First-principles data

r²SCAN+rVV10 predicts that a 3-atom W cluster on TiN(111) terminated by a complete O layer at the positions of the next N layer (lowest form found, unreacted with the surface) (remark: this method missed its lab check; rests on an intact structure that is metastable against reacting with the surface; an idealized termination) has a binding energy per atom relative to isolated adatoms (positive = bound) of 0.65 eV, an E_detach (one atom to an isolated adatom) of 1.56 eV, an energy per metal atom referenced to the bulk phase of the metal of 3.84 eV and an average binding energy per atom of the supported cluster, free-atom reference (positive = bound) of 4.52 eV. DFT-r2SCAN gives MoSi2 (I4/mmm, No. 139) (C11b structure, in compression along [001], other stresses relaxed) an interatomic distance of the most elongated Mo-Si neighbor pair at 0% strain in compression of 2.605 Å, an interatomic distance of the most elongated Mo-Si neighbor pair at 0.8% strain in compression of 2.603 Å, an interatomic distance of the most elongated Mo-Si neighbor pair at 2% strain in compression of 2.600 Å, an interatomic distance of the most elongated Mo-Si neighbor pair at 4% strain in compression of 2.596 Å, an interatomic distance of the most elongated Mo-Si neighbor pair at 6% strain in compression of 2.592 Å and an interatomic distance of the most elongated Mo-Si neighbor pair at 8% strain in compression of 2.588 Å. DFT-r2SCAN predicts that a Zn atom (neighbours O at 1.88, 1.92 and 2.05 Å; nearest metal Zn at 2.66 Å; 2.2 Å from the defect) at an O vacancy (charge +1; the missing O was bonded to 1 Ga and 2 Zn; nearest metals Ga at 1.9 Å, Zn at 2.2 Å, Zn at 2.3 Å, Zn at 3.3 Å and Zn at 3.4 Å) in a-Ga-Zn-O (cation ratio Ga:Zn = 1:2) (remark: not checked against measurements; a learned potential made the glass; the isotropic part lacks core polarization; this form is never the stable one in HSE06) has a ⁶⁷Zn Fermi contact coupling constant of 22.3 MHz, a ⁶⁷Zn hyperfine principal value (smallest in magnitude) of 18.9 MHz, a ⁶⁷Zn hyperfine coupling Ayy (intermediate-magnitude principal value) of 21.2 MHz and a largest-magnitude ⁶⁷Zn A-tensor principal component of 26.6 MHz. optB88-vdW//rev-vdW-DF2 predicts that Al(C2H5)I2* → Al(C2H5)I* + I* on the Al-terminated Al3Ti(110) surface (remark: this method puts whole depositions too far uphill) has an energy change of the surface reaction, each species adsorbed on its own of 0.04 eV. PBEsol on r²SCAN geometries predicts that amorphous HfAl2O5 with one added Ru atom (charge +1, Fermi level at mid-gap, mean over cells' lowest sites) (remark: not checked against measurements; a learned potential made the glass; the glass settled further in some cells) has an E_sol (ref. bulk Ru) of 3.51 eV and a dissolution energy with respect to a free Ru atom of -4.25 eV. DFT-r2SCAN predicts that an O atom (bonded to 1 In, 1 Ga and 1 Zn; 3.17 Å from the defect) at interstitial H (charge +1; as a hydroxyl; nearest metals Zn at 2.5 Å, Zn at 2.7 Å, Zn at 2.8 Å, In at 2.9 Å and Ga at 3.6 Å) in amorphous oxide with a metal composition of In:Ga:Zn = 4:2:3 (remark: not checked against measurements; a learned potential made the glass; without the cell's charged background, about 0.2 eV higher per unit of positive charge; with the core hole its sign may differ) has an O 1s XPS binding energy shift (initial-state approximation) referenced to the mean of all O sites in the defect-free film of 0.02 eV and an initial-state O 1s core-level binding energy shift relative to the same atom in the defect-free structure of 0.06 eV. r²SCAN+rVV10 gives the added Ni atom (originally bonded to 4 Cl) carrying 2 py (py = pyridine) on NiCl2(10-14) with an extra NiCl2 formula unit (1.44 nm² cell) a Ni Bader charge of 1.15 e, a summed ligand Bader charge of 0.23 e, an outward shift of the Ni atom of 0.86 Å, a shortest Ni–surface bond length of 2.32 Å and a remaining surface coordination of the Ni atom, ligands excluded of 3. RPBE + transition-state theory with r²SCAN vibrations predicts that Al3Ta (I4/mmm, No. 139) (0.2 at.% excess Al, D022 structure) (remark: the same calculation in r2SCAN missed its lab check on diffusion in compounds; a lower path may exist) has a local Arrhenius slope −kB ∂ln D/∂(1/T) at 300 °C for net-transport, non-tracer D of whole formula units within the basal plane of 3.93 eV, a common logarithm of the basal-plane net-transport diffusivity (not the tracer value) of whole formula units in cm²/s at 100 °C of -53.6, a common logarithm of the basal-plane net-transport diffusivity (not the tracer value) of whole formula units in cm²/s at 300 °C of -35.1 and a common logarithm of the basal-plane net-transport diffusivity (not the tracer value) of whole formula units in cm²/s at 400 °C of -30.0. CCSD(T)//ωB97X-D3(BJ) gives the gas-phase EI fragmentation InF2Br + e⁻ → [InF2]⁺ + Br + 2e⁻ (remark: not checked against measurements) a reaction threshold energy from thermochemistry at 0 K of 12.15 eV. a collision-limit estimate on r²SCAN-D4//PBE0-D3(BJ) predicts that the gas-phase reaction Y(iPr)Cl2 → YCl2 + iPr (remark: not checked against measurements) has a maximum possible log10 k∞ at 200 °C, k∞ in s⁻¹ of -6.8, a maximum possible log10 k∞ at 300 °C, k∞ in s⁻¹ of -2.2 and a maximum possible log10 k∞ at 400 °C, k∞ in s⁻¹ of 1.0. optB88-vdW//r²SCAN+rVV10 predicts that the reaction Mo(PhEt)2 → C16H19Mo* + H* (by C-H scission; Mo(PhEt)2 = bis(ethylbenzene)molybdenum) at a full inhibitor layer of trimethoxy(propyl)silane (bound by Si(nPr)(OMe)3 → SiC5H13O2* + CH2O* + ½ H2; 2.0 per nm²), less one molecule per cell, on Mo(110) (clean surface) (1.54 nm² cell) (remark: not checked against measurements; from a constrained structure, not a true saddle) has a transition-state energy relative to the separated reactants of -1.20 eV and an increase in TS energy caused by the inhibitor, relative to the uninhibited surface, each at its best site of 1.67 eV. HISS + one-dimensional multiphonon theory with HSE06 coupling gives interstitial H in HfSiO4 (I41/amd) (net spin 1 μB at charge 0 and 0 μB at charge -1) (remark: one charge is never the lowest (negative U); one vibration describes it poorly; such values missed their lab check badly, and real capture can be far faster) a σn (direct multiphonon, 300 K, q = 0) of 5.4e-16 cm².